{"formula": "Nb adatom on free-standing h-BN monolayer containing a four-atom nanopore (one N and its three nearest neighbours) with one H attached to each of its 6 rim atoms", "xc": "rev-vdW-DF2 on r2SCAN+rVV10 geometries", "remark": "the same calculation in r2SCAN+rVV10 missed its lab check; a lower state that displaces an atom of the sheet isn't counted", "binding energy (at its deepest site, against the free atom, positive if bound) [eV]": 1.05, "energy relative to an adatom on the pristine sheet (at its deepest site) [eV]": -0.02}
{"formula": "one Au atom on a free-standing 1H-MoSe2 sheet with an O impurity on one Se site of the upper surface", "xc": "r2SCAN+rVV10", "remark": "this method missed its lab check", "binding energy (at its deepest site, against the free atom, positive if bound) [eV]": 1.02, "energy relative to the free atom (at the transition state for passing through) [eV]": 2.45, "energy relative to bulk Au (at its deepest site) [eV]": 2.80, "energy relative to bulk Au (at the transition state for passing through) [eV]": 6.26, "energy relative to an adatom on the pristine sheet (at its deepest site) [eV]": 0.02, "energy relative to an adatom on the pristine sheet (at the transition state for passing through) [eV]": 3.48}
{"formula": "isolated Zn atom on a suspended pristine 1H-MoSe2 monolayer", "xc": "RPBE on r2SCAN+rVV10 geometries", "remark": "the same calculation in r2SCAN+rVV10 missed its lab check", "binding energy (at its deepest site, against the free atom, positive if bound) [eV]": -0.14, "energy relative to the free atom (at the transition state for passing through) [eV]": 4.16}
{"formula": "lone Bi atom on a substrate-free pristine GaS single layer", "xc": "r2SCAN+rVV10", "remark": "this method missed its lab check", "binding energy (at its deepest site, against the free atom, positive if bound) [eV]": 0.20, "energy relative to the free atom (at the transition state for passing through) [eV]": 3.33, "energy relative to bulk Bi (at its deepest site) [eV]": 2.34, "energy relative to bulk Bi (at the transition state for passing through) [eV]": 5.88}
{"formula": "Cu", "sg": "Fm-3m", "case": "Zn-O pair (Zn on Cu's site and interstitial O), 108-site supercell, 4.03 Å apart, sharing 1 host neighbour, O beside 6 Cu", "xc": "r²SCAN", "remark": "not checked against measurements", "binding energy (positive if they attract) [eV]": 0.008}
{"formula": "tetragonal CuAl2", "sg": "I4/mcm, #140", "case": "interstitial H paired with interstitial N, θ phase structure, 96-site supercell", "xc": "PBEsol on rescaled r2SCAN geometries", "remark": "not checked against measurements", "binding energy (of the most stable configuration found, positive if they attract) [eV]": 0.098}
{"formula": "one Co atom on free-standing monolayer graphene with a single C vacancy at 6% biaxial stretching", "xc": "rev-vdW-DF2 on r2SCAN+rVV10 geometries", "remark": "the same calculation in r2SCAN+rVV10 missed its lab check", "binding energy (at its deepest site, against the free atom, positive if bound) [eV]": 8.57, "energy relative to the free atom (at the transition state for passing through) [eV]": -7.53, "energy relative to an adatom on the pristine sheet (at its deepest site) [eV]": -6.79, "energy relative to an adatom on the pristine sheet (at the transition state for passing through) [eV]": -5.76}
{"formula": "one Li atom on free-standing monolayer h-BN with a divacancy", "xc": "rev-vdW-DF2 on r2SCAN+rVV10 geometries", "remark": "the same calculation in r2SCAN+rVV10 missed its lab check", "binding energy (at its deepest site, against the free atom, positive if bound) [eV]": 4.66, "energy relative to the free atom (at the transition state for passing through) [eV]": -4.16, "energy relative to an adatom on the pristine sheet (at its deepest site) [eV]": -4.48, "energy relative to an adatom on the pristine sheet (at the transition state for passing through) [eV]": -3.98}
{"formula": "one Ag atom on free-standing nanoporous graphene with a F-terminated one-ring pore (6 C atoms removed, 6 rim atoms each bonded to one F)", "xc": "rev-vdW-DF2 on r2SCAN+rVV10 geometries", "remark": "the same calculation in r2SCAN+rVV10 missed its lab check", "binding energy (at its deepest site, against the free atom, positive if bound) [eV]": 0.14, "energy relative to the free atom (at the transition state for passing through) [eV]": 1.79, "energy relative to an adatom on the pristine sheet (at its deepest site) [eV]": 0.02, "energy relative to an adatom on the pristine sheet (at the transition state for passing through) [eV]": 1.96}
{"formula": "isolated strontium atom on a free-standing hexagonal BN monolayer with a quadruple vacancy, formed by removing one B atom and the three atoms bonded to it", "xc": "HSE06+rVV10 on r2SCAN+rVV10 geometries", "remark": "the same calculation in r2SCAN+rVV10 missed its lab check", "binding energy (at its deepest site, against the free atom, positive if bound) [eV]": 0.93, "energy relative to the free atom (at the transition state for passing through) [eV]": 0.51, "energy relative to an adatom on the pristine sheet (at its deepest site) [eV]": -0.69, "energy relative to an adatom on the pristine sheet (at the transition state for passing through) [eV]": 0.74}
{"formula": "one Cr atom on unsupported monolayer h-BN with a di-vacancy defect", "xc": "HSE06+rVV10 on r2SCAN+rVV10 geometries", "remark": "the same calculation in r2SCAN+rVV10 missed its lab check", "binding energy (at its deepest site, against the free atom, positive if bound) [eV]": 6.65, "energy relative to the free atom (at the transition state for passing through) [eV]": -6.46, "energy relative to an adatom on the pristine sheet (at its deepest site) [eV]": -6.46, "energy relative to an adatom on the pristine sheet (at the transition state for passing through) [eV]": -6.27}
{"formula": "isolated W atom on a suspended pristine 1H-TaS2 monolayer", "xc": "r2SCAN+rVV10 on rev-vdW-DF2 geometries", "remark": "this method missed its lab check; noisy, as this method makes the sheet falsely magnetic", "binding energy (at its deepest site, against the free atom, positive if bound) [eV]": 5.89, "energy relative to the free atom (at the transition state for passing through) [eV]": -3.23}
{"formula": "single Cr atom on free-standing monolayer 1H-WS2 with a V_WS6 vacancy complex (one W and its six S neighbours missing)", "xc": "HSE06+rVV10 on r2SCAN+rVV10 geometries", "remark": "the same calculation in r2SCAN+rVV10 missed its lab check; the empty opening is metastable", "binding energy (at its deepest site, against the free atom, positive if bound) [eV]": 5.26, "energy relative to an adatom on the pristine sheet (at its deepest site) [eV]": -4.43}
{"formula": "isolated Ir atom on suspended single-layer h-BN with a V_B defect whose 3 nearest-neighbour atoms are replaced by O", "xc": "RPBE on r2SCAN+rVV10 geometries", "remark": "the same calculation in r2SCAN+rVV10 missed its lab check", "binding energy (at its deepest site, against the free atom, positive if bound) [eV]": 0.96, "energy relative to the free atom (at the transition state for passing through) [eV]": 0.60, "energy relative to an adatom on the pristine sheet (at its deepest site) [eV]": -0.72, "energy relative to an adatom on the pristine sheet (at the transition state for passing through) [eV]": 0.83}
{"formula": "cubic Al", "sg": "Fm-3m, #225", "case": "Si_Al-H_i pair, 108-site supercell, 4.36 Å apart, sharing 1 host neighbour, H beside 4 Al", "xc": "r²SCAN", "remark": "not checked against measurements", "binding energy (positive if they attract) [eV]": 0.009}
{"formula": "one Pt atom on free-standing pristine monolayer h-BN, at 4% biaxial tension", "xc": "rev-vdW-DF2 on r2SCAN+rVV10 geometries", "remark": "the same calculation in r2SCAN+rVV10 missed its lab check", "binding energy (at its deepest site, against the free atom, positive if bound) [eV]": 2.06, "energy relative to the free atom (at the transition state for passing through) [eV]": 2.67}
{"formula": "Na single atom on suspended monolayer h-BN with a single V_B defect", "xc": "RPBE on r2SCAN+rVV10 geometries", "remark": "the same calculation in r2SCAN+rVV10 missed its lab check", "binding energy (at its deepest site, against the free atom, positive if bound) [eV]": 3.78, "energy relative to the free atom (at the transition state for passing through) [eV]": -0.84, "energy relative to an adatom on the pristine sheet (at its deepest site) [eV]": -3.81, "energy relative to an adatom on the pristine sheet (at the transition state for passing through) [eV]": -0.86}
{"formula": "Mg adatom on free-standing tetravacancy graphene (missing one C and its 3 nearest neighbours)", "xc": "rev-vdW-DF2 on r2SCAN+rVV10 geometries", "remark": "the same calculation in r2SCAN+rVV10 missed its lab check", "binding energy (at its deepest site, against the free atom, positive if bound) [eV]": 0.86, "energy relative to the free atom (at the transition state for passing through) [eV]": -0.83, "energy relative to an adatom on the pristine sheet (at its deepest site) [eV]": -0.70, "energy relative to an adatom on the pristine sheet (at the transition state for passing through) [eV]": -0.68}
{"formula": "H/V_C-graphene (one H atom, single vacancy, free-standing sheet)", "xc": "HSE06-D3(BJ) on r2SCAN+rVV10 geometries", "remark": "barely checked against measurements", "binding energy (at its deepest site, against the free atom, positive if bound) [eV]": 4.28, "energy relative to ½ H2 (at its deepest site) [eV]": -2.02, "energy relative to an adatom on the pristine sheet (at its deepest site) [eV]": -3.51}
{"formula": "one Fe atom on free-standing monolayer 1T-PtSe2 with one Pt vacancy", "xc": "HSE06+rVV10 on r2SCAN+rVV10 geometries", "remark": "the same calculation in r2SCAN+rVV10 missed its lab check; may not be converged; the atom pulls one of the sheet's from its place; a much deeper state that heals the lattice may be missing", "binding energy (at its deepest site, against the free atom, positive if bound) [eV]": 6.85, "energy relative to an adatom on the pristine sheet (at its deepest site) [eV]": -5.36}
{"formula": "isolated gallium atom on a free-standing hexagonal BN monolayer with a quadruple vacancy, formed by removing one N atom and the three atoms bonded to it", "xc": "HSE06+rVV10 on r2SCAN+rVV10 geometries", "remark": "the same calculation in r2SCAN+rVV10 missed its lab check", "binding energy (at its deepest site, against the free atom, positive if bound) [eV]": 6.74, "energy relative to an adatom on the pristine sheet (at its deepest site) [eV]": -6.43}
{"formula": "one Cu atom on free-standing pristine monolayer 1H-MoS2", "xc": "rev-vdW-DF2 on r2SCAN+rVV10 geometries", "remark": "the same calculation in r2SCAN+rVV10 missed its lab check", "binding energy (at its deepest site, against the free atom, positive if bound) [eV]": 1.36, "energy relative to the free atom (at the transition state for passing through) [eV]": 2.81}
{"formula": "one Al atom on free-standing pristine monolayer InSe", "xc": "rev-vdW-DF2 on r2SCAN+rVV10 geometries", "remark": "the same calculation in r2SCAN+rVV10 missed its lab check; may not be converged", "binding energy (at its deepest site, against the free atom, positive if bound) [eV]": 1.43, "energy relative to the free atom (at the transition state for passing through) [eV]": -0.51}
{"formula": "isolated Au atom on defective free-standing ML 1T-ZrS2 (one V_S, upper S sublayer)", "xc": "RPBE on r2SCAN+rVV10 geometries", "remark": "the same calculation in r2SCAN+rVV10 missed its lab check", "binding energy (at its deepest site, against the free atom, positive if bound) [eV]": 2.97, "energy relative to the free atom (at the transition state for passing through) [eV]": -0.05, "energy relative to an adatom on the pristine sheet (at its deepest site) [eV]": -2.21, "energy relative to an adatom on the pristine sheet (at the transition state for passing through) [eV]": 0.70}
{"formula": "one Rh atom on a free-standing 1H-MoSe2 sheet with an O impurity on one Se site of the upper surface", "xc": "rev-vdW-DF2 on r2SCAN+rVV10 geometries", "remark": "the same calculation in r2SCAN+rVV10 missed its lab check", "binding energy (at its deepest site, against the free atom, positive if bound) [eV]": 3.05, "energy relative to the free atom (at the transition state for passing through) [eV]": -1.23, "energy relative to an adatom on the pristine sheet (at its deepest site) [eV]": -0.05, "energy relative to an adatom on the pristine sheet (at the transition state for passing through) [eV]": 1.78}
{"formula": "one W atom adsorbed on free-standing monolayer h-BN with a six-atom (one-ring) hole whose 6 rim atoms are each capped by one H", "xc": "r2SCAN+rVV10", "remark": "this method missed its lab check; a lower state that displaces an atom of the sheet isn't counted", "binding energy (at its deepest site, against the free atom, positive if bound) [eV]": 0.48, "energy relative to bulk W (at its deepest site) [eV]": 7.88, "energy relative to an adatom on the pristine sheet (at its deepest site) [eV]": -0.13}
{"formula": "isolated silver atom on a free-standing hexagonal BN monolayer with a quadruple vacancy, formed by removing one N atom and the three atoms bonded to it", "xc": "rev-vdW-DF2 on r2SCAN+rVV10 geometries", "remark": "the same calculation in r2SCAN+rVV10 missed its lab check", "binding energy (at its deepest site, against the free atom, positive if bound) [eV]": 3.14, "energy relative to the free atom (at the transition state for passing through) [eV]": -3.11, "energy relative to an adatom on the pristine sheet (at its deepest site) [eV]": -2.97, "energy relative to an adatom on the pristine sheet (at the transition state for passing through) [eV]": -2.94}
{"formula": "one Ni atom on free-standing monolayer 1T-HfSe2 with two Se vacancies, one in each face and as close as they can be", "xc": "HSE06+rVV10 on r2SCAN+rVV10 geometries", "remark": "the same calculation in r2SCAN+rVV10 missed its lab check; the empty opening is metastable", "binding energy (at its deepest site, against the free atom, positive if bound) [eV]": 4.39, "energy relative to the free atom (at the transition state for passing through) [eV]": -3.19, "energy relative to an adatom on the pristine sheet (at its deepest site) [eV]": -1.21, "energy relative to an adatom on the pristine sheet (at the transition state for passing through) [eV]": -0.01}
{"formula": "lone gold adatom on suspended monolayer 1H-TaS2 with a tantalum monovacancy", "xc": "rev-vdW-DF2", "remark": "the same calculation in r2SCAN+rVV10 missed its lab check", "binding energy (at its deepest site, against the free atom, positive if bound) [eV]": 4.68, "energy relative to the free atom (at the transition state for passing through) [eV]": -3.23, "energy relative to bulk Au (at its deepest site) [eV]": -1.32, "energy relative to bulk Au (at the transition state for passing through) [eV]": 0.13, "energy relative to an adatom on the pristine sheet (at its deepest site) [eV]": -2.91, "energy relative to an adatom on the pristine sheet (at the transition state for passing through) [eV]": -1.46}
{"formula": "lone molybdenum adatom on suspended monolayer 1H-WS2 with one W and three of its coordinating S atoms missing, cut from the upper surface", "xc": "rev-vdW-DF2 on r2SCAN+rVV10 geometries", "remark": "the same calculation in r2SCAN+rVV10 missed its lab check", "binding energy (at its deepest site, against the free atom, positive if bound) [eV]": 8.17, "energy relative to an adatom on the pristine sheet (at its deepest site) [eV]": -7.19}
{"formula": "one Ti atom on a free-standing trigonal-prismatic (1H) MoSe2 monolayer with two adjacent Se top-bottom pairs missing", "xc": "rev-vdW-DF2 on r2SCAN+rVV10 geometries", "remark": "the same calculation in r2SCAN+rVV10 missed its lab check", "binding energy (at its deepest site, against the free atom, positive if bound) [eV]": 5.79, "energy relative to the free atom (at the transition state for passing through) [eV]": -4.98, "energy relative to an adatom on the pristine sheet (at its deepest site) [eV]": -3.62, "energy relative to an adatom on the pristine sheet (at the transition state for passing through) [eV]": -2.81}
{"formula": "lone tungsten adatom on suspended monolayer 1H-MoTe2 with a molybdenum monovacancy", "xc": "rev-vdW-DF2 on r2SCAN+rVV10 geometries", "remark": "the same calculation in r2SCAN+rVV10 missed its lab check", "binding energy (at its deepest site, against the free atom, positive if bound) [eV]": 11.98, "energy relative to the free atom (at the transition state for passing through) [eV]": -4.18, "energy relative to an adatom on the pristine sheet (at its deepest site) [eV]": -10.23, "energy relative to an adatom on the pristine sheet (at the transition state for passing through) [eV]": -2.42}